DFT results

Q: What does HSE06 give for a film with its surfaces parallel to the (11-20) planes of BaPtSiSr (thickness t ≈ 11 Å (ordered-cell indices), K substitution at the outermost Ba sites)?
A: The electronic density of states near the Fermi level (within about 0.2 eV) is 0.542 states/eV per atom.

Q: What does PBEsol give for the (11-20) surface of CoAg3Al3 (R3m) (7.1 Å film) (remark: doubtful: the cells may differ in a second way, such as a distortion that only some of them made, so their differences needn't come from the stated change)?
A: The electronic density of states near the Fermi level (within about 0.2 eV) is 0.526 states/eV per atom and the degree of spin polarisation around EF is -24.09 %.

Task: estimate the AM05 result for Pt3V(0001) (#194) (6.7 Å slab).
Answer: electronic density of states near the Fermi level (within about 0.2 eV) 0.805 states/eV per atom, degree of spin polarisation around EF 28.35 % and maximum atom-resolved spin moment 0.761 Bohr magnetons

Task: estimate the PBEsol result for ordered Hf2Ge0.5Si0.5 (#97).
Answer: electronic density of states near the Fermi level (within about 0.2 eV) 0.413 states/eV per atom, G_VRH 99.80 GPa, VRH-averaged elastic modulus E 244.5 GPa, C11 260.7 GPa, C12 91.88 GPa and C13 90.05 GPa